Computed values

formula, symmetry, case, theory, result
Cd-doped GaSe (10^18 cm⁻³) grown at 600 °C with an anion share of 1, -, -, VASP (PBEsol), log10 of the holes per cm³ 17.83; log10 of the compensating charge per cm³ 14.97; log10 of the solubility per cm³ 17.32; supersaturation 0.148 eV
(100)-oriented BCsN2Rb2 surface, I4/mmm, -, r2SCAN+rVV10, surface energy 0.39 J/m2
CdCsLaS3, Cmcm, -, r2SCAN+rVV10, volume 30.5 Å³/atom
RhB, P63/mmc, (10-12) surface, DFT (PBE), work function 4.97 eV